First-principles data

[HISS+SOC] VW3CN3 in P3m1, neutral W vacancy (site 1 of 3), 32-atom cell: density of states N(E) averaged over approximately E_F ± 0.4 eV = 0.248 states/eV per atom
[r²SCAN] cubic MgZrPtPd in F4̄3m, neutral Pd antisite on the Zr site, periodic cell with 32 atoms: density of states N(E) averaged over approximately E_F ± 0.4 eV = 0.536 states/eV per atom
[LDA] SrRhGa3 in I4mm, neutral Ga vacancy (5-fold site), 25-atom cell: density of states N(E) averaged over approximately E_F ± 0.4 eV = 0.544 states/eV per atom
[GGA-PBEsol] rhombohedral CeC₃O₆H₃ in R3m, neutral native C interstitial, periodic cell with 26 atoms: density of states N(E) averaged over approximately E_F ± 0.4 eV = 0.681 states/eV per atom, maximum site-projected spin moment = 0.492 Bohr magnetons